{"formula": "RbNbS3", "sg": "Cmc21", "case": "(010) surface, 12.1 Å film", "xc": "PBEsol", "γ_surf [J m⁻²]": 0.13}
{"formula": "TiTa2Se4", "sg": "C2/m, No. 12", "case": "(010) surface plane, 8.5 Å thin film", "xc": "HISS", "maximum local spin moment [Bohr magnetons]": 1.579}
{"formula": "Ga3Al2P2Sb3", "sg": "Cm", "case": "(010) surface, 8.3 Å film", "xc": "r2SCAN", "EA [eV]": 4.04}
{"formula": "Ta6FeAl2", "sg": "P-62m, No. 189", "xc": "PBEsol", "calculated band-gap energy [eV]": 0.00}
{"formula": "AcHO2", "sg": "P21/m, No. 11", "case": "(010) surface plane, 12.2 Å thin film", "xc": "PBEsol", "EA [eV]": 1.25}
{"formula": "Sc4AuGa3", "sg": "P4/mmm, No. 123", "case": "neutral point defect Sc_Ga (site 1 of 2), vs. pure elements, 32 atoms/cell", "xc": "HSE06", "remark": "doubtful: it includes the strain energy of another functional's geometry", "formation energy [eV]": 1.19}
{"formula": "rutile MgF2", "case": "(101) surface plane, 12.8 Å thin film", "xc": "LDA", "EA [eV]": 2.72}
{"formula": "NbNi2", "sg": "I4/mmm, No. 139", "case": "neutral point defect Ni_Nb, periodic cell with 27 atoms", "xc": "mBEEF", "density of states within about 0.4 eV of the Fermi energy [states/eV per atom]": 0.686}
{"formula": "Zr2VS4Te2", "case": "Cl substituting for Te (next to 2 V and 1 Zr) in a sheet, 1 in 6", "xc": "r2SCAN", "remark": "doubtful", "substitution energy E_sub [eV]": -2.07}
{"formula": "GaSF", "sg": "P3m1", "xc": "AFQMC", "energy of cohesion [eV/atom]": 3.906}
{"formula": "FrScSe2", "sg": "P63/mmc, No. 194", "case": "point defect Rb_Fr, site fraction 1/8", "xc": "PBEsol", "substitution energy E_sub [eV]": -0.15}
{"formula": "Y5AgCu2", "sg": "I4/mcm, No. 140", "case": "neutral point defect Cu_i, vs. pure elements, 32 atoms/cell", "xc": "r2SCAN", "formation energy [eV]": 0.36}
{"formula": "Ag2CdSiS3Se", "sg": "Cm, No. 8", "case": "(010) surface plane, 11.7 Å thin film", "xc": "HISS+SOC", "EA [eV]": 4.07}
{"formula": "Y3Pt2AuZn3", "sg": "P31m", "case": "Mn substituting for Pt, 1 in 6", "xc": "PBEsol", "substitution energy E_sub [eV]": 3.24}
{"formula": "Pb4Cd2Sn2AsTe7", "sg": "Cm, No. 8", "case": "middle dopant–dopant configuration", "xc": "PBEsol", "cell parameter a [angstrom]": 17.48, "unit-cell edge length b [angstrom]": 8.753, "unit-cell parameter c [angstrom]": 12.63, "minimum As–As separation [angstrom]": 6.171}
{"formula": "Rb2WF4Cl2", "sg": "C2/m, No. 12", "case": "(010) surface plane, 9.2 Å thin film", "xc": "r2SCAN", "VBM depth below vacuum [eV]": 2.81}
{"formula": "RuIr3Co", "sg": "C2/m, No. 12", "case": "(100) surface plane, 9.7 Å thin film", "xc": "vdW-DF2", "magnetic moment per atom [μB per atom]": 0.34}
{"formula": "Na3Ca2BiO6", "sg": "Fddd, No. 70", "case": "(001) surface plane, 14.9 Å thin film", "xc": "LAK", "VBM depth below vacuum [eV]": 4.46}
{"formula": "YSeF", "sg": "P63/mmc, No. 194", "case": "point defect I_Se, site fraction 1/8", "xc": "r2SCAN", "cell parameter a [angstrom]": 3.995, "unit-cell parameter c [angstrom]": 8.127, "average distance from the impurity site to the 12 nearest atoms [angstrom]": 3.127, "volumetric strain based on volume per atom [%]": 2.332}
{"formula": "Ca3Ru4Ge4", "sg": "I-43m, No. 217", "case": "point defect Si_Ge, site fraction 1/12", "xc": "PBEsol", "density of states within about 0.4 eV of the Fermi energy [states/eV per atom]": 0.532}
{"formula": "RbNiBr3", "sg": "P63/mmc", "case": "(11-20) surface, 7.2 Å film", "xc": "HSE06", "remark": "not the ground state", "avg. NN distance rNN [angstrom]": 2.724, "film thickness (nucleus to nucleus) [angstrom]": 6.839, "closest atom–atom distance [angstrom]": 2.500}
{"formula": "V2CuPtPd12", "sg": "I4/mmm, No. 139", "xc": "PBEsol", "density of states within about 0.4 eV of the Fermi energy [states/eV per atom]": 1.008}
{"formula": "WTi8CrC10", "sg": "C2/m, No. 12", "case": "neutral point defect Cr_Ti (site 3 of 4), periodic cell with 40 atoms", "xc": "r²SCAN+rVV10", "density of states within about 0.4 eV of the Fermi energy [states/eV per atom]": 0.249, "spin polarization near the Fermi level [%]": 19.09, "total magnetic moment per cell [Bohr magnetons]": 6.478, "maximum local spin moment [Bohr magnetons]": 2.124}
{"formula": "D1a WNi4", "case": "point defect Mo_W, with 25% molybdenum", "xc": "r2SCAN", "density of states within about 0.4 eV of the Fermi energy [states/eV per atom]": 0.976}